Computed values

SOGGA gives a (110) slab of tetragonal NiTaO4 (space group I41md, No. 109) (slab thickness = 9.3 Å) an E_vac − E_VBM of 7.17 eV.
r2SCAN+rVV10 predicts that a sheet of TiMn2S6 (space group C2/m) (1 layer) has an E_vac − E_VBM of 5.94 eV.
PBEsol+D3 predicts that a two-dimensional structure of trigonal tin dioxide (space group P-3m1, No. 164) (thickness of 3 layers) has an E_vac − E_VBM of 8.31 eV. In the lab, SnO2 (P42/mnm) shows an ionisation energy of 7.9 eV (valence band maximum relative to vacuum).
rMS-RPBEl predicts that the (100) surface of Li4OBr2 (space group I4/mmm) (5.8 Å film) has an E_vac − E_VBM of 5.50 eV.
HSEsol predicts that the (110) surface of K5AuI4 (space group I4/mmm) (13.9 Å film) has an E_vac − E_VBM of 5.56 eV.
HISS predicts that the (11-20) surface of LaMnSbO6 (space group P312) (10.2 Å film) has an E_vac − E_VBM of 8.32 eV.
HSE06+D3(BJ) predicts that a two-dimensional structure of rhombohedral Zr3VSe8 (space group R-3m, No. 166) (thickness 1 layer) has an E_vac − E_VBM of 5.86 eV.
DFT (LDA) gives a (100) slab of tetragonal AgCd2AlSe4 (space group I-42m, No. 121) (slab thickness = 6.0 Å) an E_vac − E_VBM of 5.75 eV.